Q: What does PET-MAD, on structures that it relaxed and DFT didn't give for the Co$_4$FeNi$_4$(301) surface (No. 139) (remark: on (301), with the saddle 0.34 eV below the gas)?
A: The dissociative adsorption barrier of gas-phase CO (MLIP, on MLIP-relaxed structures) is 0.00 eV.

Q: What does PET-MAD, on structures that it relaxed and DFT didn't give for the Ni$_3$Pt$_2$(01$\bar{1}$) surface (No. 2) (remark: on (01−1), next to Ni)?
A: The dissociative adsorption barrier of gas-phase CO (MLIP, on MLIP-relaxed structures) is 0.63 eV, the dissociation barrier of adsorbed CO (MLIP, on MLIP-relaxed structures) is 3.04 eV and the energy of the CO dissociation transition state, optimised and evaluated with a machine-learned interatomic potential is 0.63 eV.

Task: estimate the PET-MAD, on structures that it relaxed and DFT didn't result for the (211) surface of Co2B (I4/mcm) (remark: on (211), with the saddle 0.15 eV below the gas).
Answer: dissociative adsorption barrier of gas-phase CO (MLIP, on MLIP-relaxed structures) 0.00 eV